DFT results

At the hybrid DFT (HSE06) level, GaCaSbO5 (C2/c) shows a calculated least direct gap of 4.35 eV, a calculated band gap with spin-orbit coupling of 4.35 eV and a calculated least direct gap with spin-orbit coupling of 4.35 eV. At the hybrid DFT (HSE06) level, DyTl3As2O6 (P-3m1) (remark: 4f levels left out) shows a calculated least direct gap of 3.51 eV, a calculated band gap with spin-orbit coupling of 3.22 eV and a calculated least direct gap with spin-orbit coupling of 3.33 eV. According to hybrid DFT (HSE06), MgV4O10 (Amm2) has a calculated least direct gap of 1.91 eV. According to hybrid DFT (HSE06), NbO5P (Cc) has a calculated least direct gap of 4.96 eV and a calculated band gap with spin-orbit coupling of 4.82 eV. According to hybrid DFT (HSE06), plutonium chloride (PuCl4) (P2/c) has a calculated least direct gap of 2.44 eV. At the hybrid DFT (HSE06) level, C11H17N5O5 (C2) shows a calculated least direct gap of 4.04 eV and a calculated band gap with spin-orbit coupling of 4.04 eV. At the hybrid DFT (HSE06) level, calcium magnesium selenide (Ca5MgSe6) (C2/m) shows a calculated least direct gap of 3.71 eV, a calculated band gap with spin-orbit coupling of 2.93 eV and a calculated least direct gap with spin-orbit coupling of 3.57 eV. According to DFT (r2SCAN), barium uranium oxide (Ba2UO5) (C2/c) has a calculated least direct gap of 2.43 eV and a calculated band gap with spin-orbit coupling of 2.12 eV. According to hybrid DFT (HSE06), garnet-type Ga3Na3Te2O12 has a calculated least direct gap of 4.00 eV, a calculated band gap with spin-orbit coupling of 4.00 eV and a calculated least direct gap with spin-orbit coupling of 4.00 eV. At the hybrid DFT (HSE06) level, potassium copper fluoride (K6CuF12) (R-3) shows a calculated least direct gap of 3.28 eV. At the hybrid DFT (HSE06) level, PaHI2 (P63/mmc) shows a calculated least direct gap of 0.38 eV. At the hybrid DFT (HSE06) level, NaCo(SO4)F·2H2O (P21/m) shows a calculated least direct gap of 5.10 eV. At the hybrid DFT (HSE06) level, potassium iron chloride (K3Fe2Cl8) (P-1) shows a calculated least direct gap of 0.07 eV. At the hybrid DFT (HSE06) level, MoRb2As2O9 (P-1) shows a calculated least direct gap of 4.35 eV and a calculated band gap with spin-orbit coupling of 4.33 eV. According to hybrid DFT (HSE06), LiAlF4 (C2/c) has a calculated least direct gap of 9.95 eV and a calculated band gap with spin-orbit coupling of 9.95 eV. At the hybrid DFT (HSE06) level, silver rhodium sulfide (AgRhS2) (R3m) shows a calculated least direct gap of 1.81 eV and a calculated band gap with spin-orbit coupling of 1.59 eV. According to r²SCAN+rVV10, thallium barium tantalum sulfide (TlBaTaS4) (Pnma) has a calculated least direct gap of 2.71 eV and a calculated band gap with spin-orbit coupling of 2.55 eV. According to hybrid DFT (HSE06), 2H-TaLiSe2 has a calculated least direct gap of 1.81 eV, a calculated band gap with spin-orbit coupling of 0.99 eV and a calculated least direct gap with spin-orbit coupling of 1.56 eV. At the hybrid DFT (HSE06) level, lithium europium ruthenium oxide (LiEu2RuO6) (P21/c) shows a calculated least direct gap of 2.55 eV. At the hybrid DFT (HSE06) level, NiFe3Sb2P6O24 (R3) shows a calculated least direct gap of 1.24 eV and a calculated band gap with spin-orbit coupling of 1.20 eV. At the hybrid DFT (HSE06) level, sodium erbium yttrium sulfide (Na3ErY2S6) (C2/m) (remark: 4f levels left out) shows a calculated least direct gap of 3.64 eV. According to hybrid DFT (HSE06), MgAu2S4O16 (Fdd2) has a calculated least direct gap of 3.60 eV, a calculated band gap with spin-orbit coupling of 3.66 eV and a calculated least direct gap with spin-orbit coupling of 3.67 eV. According to hybrid DFT (HSE06), strontium plutonium ruthenium oxide (SrPuRuO6) (P-31c) has a calculated least direct gap of 2.42 eV. According to hybrid DFT (HSE06), Ge2O7S (Pmn21) has a calculated least direct gap of 5.50 eV and a calculated band gap with spin-orbit coupling of 5.44 eV.